## ZrSn₂S₂Se₄ (space group #12)
DFT-LDA results
remark: doubtful: it includes the strain energy of another functional's geometry
formation energy per atom: -0.7 eV/atom

## ordered Hf₁.₅Ti₁.₅Si₂ (space group #38)
GGA-PBEsol results
formation energy per atom: -0.8 eV/atom

## La₂PdZn (space group #11)
PET-MAD-S 1.6 (machine-learned potential) results
remark: doubtful: it relaxed to a cell whose proportions differ from the given one's by over 8%
formation energy per atom: -0.6 eV/atom

## ordered Rb₁.₅K₀.₅SnI₆ (space group #1)
r²SCAN results
formation energy per atom: -1.2 eV/atom

## BaMg₆Au₄ (space group #187)
r²SCAN+D4 results
remark: doubtful: it includes the strain energy of another functional's geometry
formation energy per atom: -0.6 eV/atom

## RuPt (space group #129)
WC results
remark: doubtful: it includes the strain energy of another functional's geometry
formation energy per atom: 0.0 eV/atom

## Ag₃Te₂ (space group #113)
r²SCAN results
formation energy per atom: -0.1 eV/atom

## Ti₅NbCo₆ (space group #71)
r²SCAN results
formation energy per atom: -0.2 eV/atom

## CuAgAu₂In₂Al₂Te₈ (space group #5)
GGA-PBEsol results
formation energy per atom: -0.2 eV/atom

## ordered ReS₀.₅SeTe₀.₅ (space group #2)
rVV10 results
formation energy per atom: -0.3 eV/atom

## K₂TlPO₄ (space group #44)
GGA-PBEsol results
formation energy per atom: -2.0 eV/atom

## Ca₂PbI₆ (space group #162), ultrathin sheet, 1 layer
rVV10 results
formation energy per atom: -1.6 eV/atom